formula & symmetry & case & method & remark & result \\
\hline
ClErH & R$\bar{3}$m & - & hybrid DFT (HSE06) & - & intrinsic σ/τ at 300 K 49 ×10¹⁸ per Ω m s; intrinsic σ/τ at 600 K 50 ×10¹⁸ per Ω m s; intrinsic σ/τ at 900 K 52 ×10¹⁸ per Ω m s \\
InAlF6 & R-3 & - & DFT (r2SCAN) & - & F$_{vib}$ including zero-point energy at 50 K 61 meV atom⁻¹; F$_{vib}$ including zero-point energy at 100 K 59 meV atom⁻¹; F$_{vib}$ including zero-point energy at 200 K 49 meV atom⁻¹; F$_{vib}$ including zero-point energy at 298 K 31 meV atom⁻¹; F$_{vib}$ including zero-point energy at 600 K -62 meV atom⁻¹; F$_{vib}$ including zero-point energy at 1000 K -240 meV atom⁻¹ \\
La2GeI2 & P-3m1 & - & r²SCAN and r²SCAN+rVV10 & - & ε$_∞$ 10.5; phonon contribution to the static permittivity 15.2; RI 3.24; refractive index anisotropy (Δn) 1.277; sub-bandgap reflectance 0.279; high-frequency polarizability α$_∞$ 34.2 Å³ per formula unit \\
Li$_2$O$_6$SnTe & Pnn2 & - & DFT (r2SCAN) & - & √⟨u²⟩ per Cartesian component for Li at 298 K 0.133 Å; √⟨u²⟩ per Cartesian component for Sn at 298 K 0.063 Å; √⟨u²⟩ per Cartesian component for Te at 298 K 0.058 Å; √⟨u²⟩ per Cartesian component for O at 298 K 0.082 Å \\
AgIn3Se5 & P1 & - & r²SCAN+rVV10 and r²SCAN & signs depend on the cell's orientation & d$_{31}$ -0.2 pC/N; d$_{32}$ 0.5 pC/N; d$_{33}$ 1.4 pC/N; d$_{34}$ -0.7 pC/N; d$_{35}$ -8.2 pC/N; d$_{36}$ -4.8 pC/N \\
dravite (Al$_6$B$_3$H$_4$Mg$_3$NaO$_{31}$Si$_6$) & - & - & DFT (r2SCAN) & - & average vibrational frequency of the sodium atoms 163 cm⁻¹; average vibrational frequency of the magnesium atoms 352 cm⁻¹; average vibrational frequency of the aluminum atoms 417 cm⁻¹; average vibrational frequency of the hydrogen atoms 1664 cm⁻¹; average vibrational frequency of the silicon atoms 609 cm⁻¹; average vibrational frequency of the boron atoms 918 cm⁻¹ \\
CuGaSe$_3$Ti & Cmcm & - & DFT (r2SCAN) & has imaginary modes; without LO-TO splitting & highest Γ-point phonon frequency 270 cm⁻¹ \\
RbErO$_2$ & R$\bar{3}$m & temperature: 300 K & DFT (r2SCAN) & - & κ$_{lat}$ 8.9 W/m-K; lattice thermal conductivity without isotope scattering 9.0 W/m-K; phonon thermal conductivity for a grain size of 100 nm 6.6 W/m-K; lattice component of thermal diffusivity 4.1 mm²/s; isochoric heat capacity per unit volume 2.17 MJ/(m³ K); heat-capacity-weighted relative anharmonic linewidth (% of phonon frequency) 1.7 \\
In$_2$S$_6$Zn$_3$ & P3m1 & holes in the valence band & r²SCAN + SOC & The undoped crystal's own electrons and holes change the coefficient by 10 μV/K or more up to 10¹⁹ per cm³ at 600 K and up to 10¹⁹ at 900 K, and the second set's often at heavier doping and lower temperature too. Those values, of which some even have their sign reversed, hang on the gap, and on giving electrons and holes the same relaxation time. r2SCAN usually makes a gap too narrow. HSE06 gives these bands a gap of 0.74 eV & thermopower at 900 K for a doping level of 1e+18 cm⁻³ -84 uV/K; thermopower at 900 K for a doping level of 1e+19 cm⁻³ 83 uV/K; thermopower at 900 K for a doping level of 1e+20 cm⁻³ 227 uV/K; thermopower at 900 K for a doping level of 1e+21 cm⁻³ 53 uV/K \\
α-cristobalite aluminium orthophosphate & - & - & DFT (r2SCAN) & signs depend on the cell's orientation & d$_{14}$ -5.1 pC/N; d$_{25}$ -4.7 pC/N; d$_{36}$ -5.4 pC/N \\
CoTe6O13 & P-1 & at 300 K & r²SCAN+U & - & third- to second-order force ratio F$_3$/F$_2$ in percent at classical thermal displacements 15; Γ$_{4ph}$ as a percentage of Γ$_{total}$ for heat-carrying phonons 9; wave-like tunneling share of κ$_L$ in percent 31 \\
Ca$_4$MgSe$_5$ & R$\bar{3}$m & calculated at 600 K & r²SCAN+rVV10 & - & frequency at which the normalised accumulated lattice thermal conductivity for 100 nm crystallites reaches 50% 93 cm⁻¹; frequency at which the normalised accumulated lattice thermal conductivity for 100 nm crystallites reaches 90% 143 cm⁻¹ \\